Simulation summary

Sr3PdGa5 in P-62m by r2SCAN, from the optical spectrum => free-carrier plasma frequency ω_p 4.37 eV
LiTiPd2 in P4/mmm by r2SCAN, from the optical spectrum => free-carrier plasma frequency ω_p 4.36 eV
ZnCu14B22O33 in No. 8, wavelength: 633, thickness: 10 by r2SCAN, from the optical spectrum => free-carrier plasma frequency ω_p 3.50 eV
BaRhH2 in P4/mmm, wavelength: 633, thickness: 10 by r2SCAN+rVV10, from the optical spectrum => free-carrier plasma frequency ω_p 5.07 eV